At the r2SCAN+D3(BJ) level, monoclinic C$_9$H$_{10}$As$_2$ (space group P2$_1$, monoclinic) shows an enthalpy of formation of 0.13 eV atom⁻¹. At the DFT (LDA) level, orthorhombic TaCu intermetallic (space group Cmcm, orthorhombic) (remark: doubtful: it includes the strain energy of another functional's geometry) shows an enthalpy of formation of 0.10 eV atom⁻¹. According to OFR2, tetragonal tantalum tungsten nitride TaWN (space group P4/nmm, tetragonal) has an enthalpy of formation of -0.86 eV atom⁻¹. At the DFT (r2SCAN) level, tetragonal Ga$_2$AsBi (space group I-42d, tetragonal) shows an enthalpy of formation of -0.21 eV atom⁻¹. At the hybrid DFT (HSE06) level, trigonal HfSn$_4$Se$_7$Te$_3$ (space group P3m1, trigonal) (remark: doubtful: it includes the strain energy of another functional's geometry) shows an enthalpy of formation of -0.50 eV atom⁻¹. At the DFT (PBEsol) level, orthorhombic Mg$_3$Pt$_3$Cu$_2$ intermetallic (space group Immm, orthorhombic) shows an enthalpy of formation of -0.54 eV atom⁻¹. According to rev-vdW-DF2, trigonal Hf$_3$PtSe$_7$Te (space group P3m1, trigonal) has an enthalpy of formation of -1.09 eV atom⁻¹. According to PET-OMat-S (machine-learned potential), monoclinic strontium copper tin selenide Sr$_2$Cu$_2$SnSe$_5$ (space group C2/m, monoclinic) has an enthalpy of formation of -0.94 eV atom⁻¹. At the DFT (r2SCAN) level, Mg2BeCd2HgSe6 (space group Pm) shows an enthalpy of formation of -0.89 eV atom⁻¹. According to MACE-MPA-0 (machine-learned potential), PdPb4 (space group Ccce) has an enthalpy of formation of -0.12 eV atom⁻¹. According to SCAN, FePt6Au (space group P4/mmm) (remark: doubtful: it includes the strain energy of another functional's geometry) has an enthalpy of formation of -0.19 eV atom⁻¹. At the r2SCAN+rVV10 level, Hg4Zn4S7Se (space group P3m1) shows an enthalpy of formation of -0.57 eV atom⁻¹. At the DFT (PBEsol) level, NbGaF3 (space group Pm-3m) shows an enthalpy of formation of -1.61 eV atom⁻¹. At the MS2 level, orthorhombic ScTa$_2$In$_3$ intermetallic (space group Cmmm, orthorhombic) (remark: doubtful: it includes the strain energy of another functional's geometry) shows an enthalpy of formation of -0.04 eV atom⁻¹. At the DFT (PBEsol) level, Nb2SN (space group P63/mmc) shows an enthalpy of formation of -1.08 eV atom⁻¹. At the PET-OMat-S (machine-learned potential) level, Nb6FePd (space group Pm-3) shows an enthalpy of formation of -0.07 eV atom⁻¹.